First-principles data

crystal; case; theory; remark; result
isolated Cu adatom on H-terminated Ge(100)-(2×1) (one H per dimer atom); adsorbed without reacting with the surface; HSE06+D3(BJ)//r²SCAN+rVV10; "the same calculation in r2SCAN+rVV10 missed its lab check; an atom lies within the surface"; binding energy against the free atom (positive if bound) 1.47 eV
Hf0.5Zr0.5O2/SiO2 on a (001)-oriented silicon substrate; "Si atom (bonded to 4 O at 1.60 to 1.68 Å; 2.6 Å into the amorphous SiO2 from the SiO2/Hf0.5Zr0.5O2 interface nearest the channel's lower face) in a stack"; PBEsol ΔSCF on HSE06 geometries; "atoms' shifts narrowly missed their lab check; one small model of the interface; the frozen core made Si's shifts 12% too large in test molecules; includes this model's interface dipole"; "core-level Si 2p binding-energy shift (relative to the mean line inside the Si) 4.26 eV; initial-state part of the Si 2p shift (relative to the mean line inside the Si) 2.28 eV; final-state (screening) part of the Si 2p shift (relative to the mean line inside the Si) 1.98 eV"
wz-CoO(0001) with 5.7 bridging OH nm⁻², as a model of the native oxide on cobalt; reaction O-H* + Ru(dmbd)(CO)3 → O-Ru(CO)3(dmbd·H)* (Ru(dmbd)(CO)3 = tricarbonyl(2,3-dimethylbutadiene)ruthenium), cell footprint 1.40 nm²; r²SCAN+rVV10; "this method missed its lab check on barriers; a lower path may exist"; "activation barrier (from the adsorbed state) 1.68 eV; transition-state energy (relative to the separated reactants) 0.89 eV"
aqueous germanium–hydrogen bond oxidation in the Ge(SiH3)F2–H cluster model of SiGe with H2O2 as the oxidant; multistep oxidation in 1 M etchant with 3 extra explicit solvent waters; ωB97M-V/SMD//B3LYP-D4; "this method missed its lab check; probably too high, as this functional overestimates saddles with a long O-O bond; ωB97M-V's barriers for Ge and SiGe are far above those from measured etch rates"; "gas-phase electronic part of the Gibbs energy barrier at 25 °C 27.6 kJ/mol; continuum solvation part of the Gibbs energy barrier at 25 °C 50.3 kJ/mol; zero-point part of the Gibbs energy barrier at 25 °C -0.1 kJ/mol; thermal enthalpy part of the Gibbs energy barrier at 25 °C -0.5 kJ/mol; entropic (-TΔS) part of the Gibbs energy barrier at 25 °C 54.1 kJ/mol"